Task: estimate the LAK on r2SCAN geometries result for an O atom (bonded to 3 In and 1 Zn; 2.71 Å from the defect) at an O vacancy holding one H (charge +1; as H on metal; the missing O was bonded to 3 In; nearest metals In at 2.0 Å, In at 2.3 Å, In at 2.3 Å, Zn at 3.0 Å and In at 3.4 Å) in amorphous indium-zinc oxide (5:1 In:Zn) (remark: such values missed their lab check; a learned potential made the glass).
Answer: quadrupole coupling C_Q of ¹⁷O -1.02 MHz

Task: estimate the LAK on r2SCAN geometries result for an O atom (bonded to 1 In and 3 Zn; 2.61 Å from the defect) at interstitial H (charge -1; as H on metal; nearest metals In at 1.8 Å, Zn at 2.4 Å, Zn at 2.5 Å, In at 2.8 Å and Zn at 3.0 Å) in amorphous In-Ga-Zn oxide (In:Ga:Zn = 2:1:3) (remark: such values missed their lab check; a learned potential made the glass; usually not the lowest form at this charge; the sign means little, as η is near 1).
Answer: quadrupole coupling C_Q of ¹⁷O -1.66 MHz

Task: estimate the LAK on r2SCAN geometries result for an O atom (bonded to 2 In and 1 Ga at 1.82 to 2.23 Å) in amorphous In-Ga-Zn oxide (In:Ga:Zn = 2:3:1) (defect-free, quenched sample 7) (remark: such values missed their lab check; a learned potential made the glass).
Answer: quadrupole coupling C_Q of ¹⁷O -2.98 MHz

Task: estimate the LAK on r2SCAN geometries result for an O atom (bonded to 3 In and 1 Ga at 1.97 to 2.27 Å) in amorphous indium-gallium oxide (2:1 In:Ga) (undefected host, quenched structure no. 4) (remark: such values missed their lab check; a learned potential made the glass).
Answer: quadrupole coupling C_Q of ¹⁷O 2.60 MHz